r²SCAN predicts that Nb₃Os₂Ir₃ [P4₂/n, No. 86] has a theoretical density of 16.67 g cm⁻³, a cohesive energy of 7.49 eV/atom and a DOS at EF of 0.73 per eV per atom.

r²SCAN predicts that Sc2Ta7O2 [I4/mmm] has a theoretical density of 13.29 g cm⁻³, a ΔE vs. competing phases of 107 meV/atom, a cohesive energy of 7.38 eV/atom and a DOS at EF of 0.86 per eV per atom.

HSE06 predicts that SrSn2S3 [Imm2] has a calculated energy gap of 0.73 eV.

DD-r²SCANH with spin-orbit coupling gives Hg₆SiAs₂S₂F₆ [P3m1, No. 156] a calculated energy gap of 3.22 eV.